## HgZn3S2Se2 (space group Cm), +1.5% uniaxial strain along [100], other dimensions held
r²SCAN results
E_strain: 1.575 meV/atom
uniaxial stress (tension positive): 1.632 GPa

## Al2PAs (space group P3m1), on the lattice of Ga2PAs
GGA-PBE results
remark: without LO-TO splitting
maximum zone-center phonon frequency (no LO-TO splitting): 401 cm⁻¹

## CoIrNi2CuAl5 (space group Pm)
GGA-PBEsol results
unit-cell parameter a: 6.481 angstrom
b-axis length: 2.896 angstrom
unit-cell parameter c: 6.517 angstrom
mass density: 7.698 g/cm³
mean nearest-neighbor separation: 2.485 angstrom
conventional unit cell angle β: 90.68 deg

## In4YSc3N8 (space group P3m1)
DFT-LDA results
calculated E_g (direct): 1.058 eV

## Mn2Pt2SnSb (space group R3m)
GGA-PBEsol results
unit-cell parameter a: 4.326 angstrom
unit-cell parameter c: 21.21 angstrom
mass density: 10.73 g/cm³
mean nearest-neighbor separation: 2.639 angstrom

## HfTi4Se10 (space group P-3m1), -1.5% uniaxial strain along [1-100]
PBE+D3(BJ) results
mean atomic volume: 21.0 Å3/atom

## β-quartz SiO2, +4.5% biaxial strain in the (0001) plane, other dimensions held
GGA-PBE results
E_strain: 47.01 meV/atom
average in-plane stress (tensile positive): 11.53 GPa

## Al2S3 (space group Cc), -1.5% biaxial strain in the (001) plane
PBE0@PBE results
calculated bandgap energy: 4.59 eV
experiment: unstrained Al2S3 (α, P61): band gap 4.1 eV (300 K)

## InGa3Al2Sb6 (space group Cm)
PET-MAD-S 1.6 (machine-learned potential) results
lowest optical phonon frequency at Γ (imaginary shown as negative): 36.03 cm⁻¹

## Tl2As2SnS6 (space group P-3)
SevenNet-0 (machine-learned potential) results
formation enthalpy: -0.31 eV atom⁻¹

## δ-AuSn (space group P63/mmc)
MS2 results
electronic density of states near the Fermi level (within about 0.2 eV): 0.329 states/eV per atom
mean Fermi speed: 11.34 10⁵ m/s

## PtFeRu2O6 (space group Cmmm)
PBE+U results
formation enthalpy: -1.27 eV atom⁻¹

## TiMoN2 (space group P-6m2)
GGA-PBEsol results
formation enthalpy: -1.16 eV atom⁻¹

## Ti2Si3C5 (space group P3m1)
SevenNet-0 (machine-learned potential) results
bulk elastic modulus: 211 GPa

## W3MoSe8 (space group Pmm2), +3.6% uniaxial strain along [010]
PET-OMat-S+D3(BJ) (machine-learned potential) results
mean atomic volume: 20.6 Å3/atom

## PbSi7C4Ge4 (space group P3m1), at 7.5 GPa
GGA-PBEsol results
unit-cell parameter a: 2.985 angstrom
unit-cell parameter c: 29.58 angstrom
mass density: 5.399 g/cm³
mean nearest-neighbor separation: 2.080 angstrom
min. Pb–1NN distance: 2.977 angstrom
maximum distance from Pb to its first-shell neighbors: 3.193 angstrom

## MoReS2Se2 (space group Cm), +1.6% biaxial strain in the (100) plane
PBE+D3(BJ) results
electronic density of states near the Fermi level (within about 0.2 eV): 0.469 states/eV per atom
E_strain: 4.978 meV/atom
average in-plane stress (tensile positive): 2.620 GPa

## LiGaBr4 (space group Cmmm), on the lattice of LiAlBr4
PBE+D3(BJ) results
remark: doubtful
average electron effective mass: 0.28 m_0

## ZrS2, two-dimensional structure, -1.5% uniaxial strain along a shortest lattice vector
HSE results
calculated E_g (direct): 2.382 eV

## GeO (space group Cmc21)
HSE results
calculated bandgap energy: 2.75 eV

## ZrWS4 (space group Pc)
PET-MAD-S 1.6 (machine-learned potential) results
bulk elastic modulus: 108 GPa

## Sn2ZrTiO6 (space group P4/mmm)
MACE-MPA-0 (machine-learned potential) results
mean atomic volume: 13.6 Å3/atom

## KLiMoO4 (space group Cm)
GGA-PBEsol results
mean atomic volume: 16.8 Å3/atom

## Li7Ag2N3 (space group R-3m)
GW (G0W0@PBE) results
calculated E_g (direct): 1.516 eV